{"formula": "zinc-blende InP", "sg": "F-43m", "case": "Be on In's site next to O on P's site, charge +2, Cs symmetry, further mode above the host's phonon bands: the 2nd highest of 4, largest on a P with 4 In as neighbours", "xc": "DFT-r2SCAN", "ν_harm [cm^-1]": 357}
{"formula": "clean InAs(110) slab", "case": "band of the symmetric Si-C stretch of CH3 bonded to Si (one mode per cell) at the reacting site after the step SiMe3(NMe2) → SiMe3* + NMe2*, lateral cell size 1.6 nm²", "xc": "rev-vdW-DF2", "remark": "the product may have lower forms", "ν̃_harm [cm^-1]": 605}